Simulation summary

We ran r²SCAN on an In atom (bonded to 6 O; 3.91 Å from the defect) at an O vacancy (charge +2; the missing O was bonded to 1 In, 1 Ga and 1 Zn; nearest metals Zn at 2.3 Å, Zn at 2.8 Å, Ga at 3.0 Å, Ga at 3.0 Å and In at 3.2 Å) in amorphous InGaZnO4 generated with a cooling rate of 3 K/ps (remark: not checked against measurements; a learned potential made the glass; without the cell's charged background, about 0.2 eV higher per unit of positive charge; with the core hole its sign may differ) and found that its initial-state In 1s binding-energy shift (relative to its element's mean in the defect-free film) is 0.36 eV and its initial-state In 1s binding-energy shift (relative to the same atom without the defect) is 0.28 eV.